Computed values

- LiTiO2 (space group I4_1/amd): r²SCAN second-highest principal plasma energy divided by the highest 0.89, solar absorptivity of a planar surface 44 %, visible light transmittance of a film 10 nm thick 77 %, Q_LSP (−ε′/ε″) at 633 nm 0.78, R(633 nm) 68 %, average interband ε2 from 800 to 2500 nm 20.2
- ErLuTe2 (space group R-3m): r²SCAN second-highest principal plasma energy divided by the highest 0.99, solar absorptivity of a planar surface 41 %, visible light transmittance of a film 10 nm thick 68 %, Q_LSP (−ε′/ε″) at 532 nm 0.31, R(532 nm) 34 %, reflectivity difference ΔR between polarisations at λ = 532 nm 1 points
- TiW6Re3 (space group R-3m): r²SCAN second-highest principal plasma energy divided by the highest 1, solar absorptivity of a planar surface 36 %, visible light transmittance of a film 10 nm thick 20 %, Q_LSP (−ε′/ε″) at 633 nm 0.00, R(633 nm) 54 %, reflectivity difference ΔR between polarisations at λ = 633 nm 0 points
- LaSnSe (space group P4/nmm): r²SCAN second-highest principal plasma energy divided by the highest 1, solar absorptivity of a planar surface 51 %, visible light transmittance of a film 10 nm thick 52 %, Q_LSP (−ε′/ε″) at 633 nm 0.00, R(633 nm) 41 %, reflectivity difference ΔR between polarisations at λ = 633 nm 6 points
- SrY3Te4 (space group P6_3mc): r²SCAN second-highest principal plasma energy divided by the highest 1, solar absorptivity of a planar surface 55 %, visible light transmittance of a film 200 nm thick 4 %, Q_LSP (−ε′/ε″) at 555 nm 0.00, R(555 nm) 13 %, reflectivity difference ΔR between polarisations at λ = 555 nm 15 points
- La3Zn2N3 (space group I4/mmm): r²SCAN second-highest principal plasma energy divided by the highest 1, solar absorptivity of a planar surface 60 %, visible light transmittance of a film 10 nm thick 52 %, Q_LSP (−ε′/ε″) at 633 nm 0.00, R(633 nm) 37 %, reflectivity difference ΔR between polarisations at λ = 633 nm 11 points
- Mg2HfZr3N6 (space group P63/mmc): r²SCAN (remark: only rough, in a semimetal) second-highest principal plasma energy divided by the highest 1
- Li3Y4MgSn4Bi4 (space group P-4m2): r²SCAN+rVV10 second-highest principal plasma energy divided by the highest 1, solar absorptivity of a planar surface 51 %, visible light transmittance of a film 10 nm thick 37 %, Q_LSP (−ε′/ε″) at 1550 nm 1.01, R(1550 nm) 70 %, reflectivity difference ΔR between polarisations at λ = 1550 nm 41 points
- MgPd4Al3 (space group I4/mmm): r²SCAN second-highest principal plasma energy divided by the highest 1, solar absorptivity of a planar surface 24 %, visible light transmittance of a film 10 nm thick 68 %, Q_LSP (−ε′/ε″) at 800 nm 7.41, R(800 nm) 95 %, reflectivity difference ΔR between polarisations at λ = 800 nm 0 points
- TiVRe2 (space group Fm-3m): r²SCAN second-highest principal plasma energy divided by the highest 1, solar absorptivity of a planar surface 38 %, visible light transmittance of a film 10 nm thick 18 %, Q_LSP (−ε′/ε″) at 633 nm 0.00, R(633 nm) 54 %, reflectivity difference ΔR between polarisations at λ = 633 nm 0 points
- Ba4InO (space group Cmcm): r²SCAN (remark: only rough, in a semimetal) second-highest principal plasma energy divided by the highest 0.90
- NaNiGa2 (space group Cmcm): r²SCAN+rVV10 second-highest principal plasma energy divided by the highest 0.83, solar absorptivity of a planar surface 36 %, visible light transmittance of a film 10 nm thick 40 %, Q_LSP (−ε′/ε″) at 633 nm 0.81, R(633 nm) 65 %, reflectivity difference ΔR between polarisations at λ = 633 nm 25 points
- CrO2 (space group Pnma): r²SCAN (remark: only rough, in a semimetal) second-highest principal plasma energy divided by the highest 0.88
- Mg3In3Ge2 (space group P6_3/mcm): r²SCAN second-highest principal plasma energy divided by the highest 0.64, solar absorptivity of a planar surface 17 %, visible light transmittance of a film 10 nm thick 12 %, Q_LSP (−ε′/ε″) at 532 nm 1.70, R(532 nm) 84 %, reflectivity difference ΔR between polarisations at λ = 532 nm 9 points
- Sn5As2Te2 (space group P-3m1): r²SCAN second-highest principal plasma energy divided by the highest 0.98, solar absorptivity of a planar surface 25 %, visible light transmittance of a film 10 nm thick 12 %, Q_LSP (−ε′/ε″) at 250 nm 1.07, R(250 nm) 55 %, reflectivity difference ΔR between polarisations at λ = 250 nm 3 points
- LiMgGa (space group P4/nmm): r²SCAN second-highest principal plasma energy divided by the highest 1, solar absorptivity of a planar surface 28 %, visible light transmittance of a film 10 nm thick 19 %, Q_LSP (−ε′/ε″) at 300 nm 1.38, R(300 nm) 71 %, reflectivity difference ΔR between polarisations at λ = 300 nm 19 points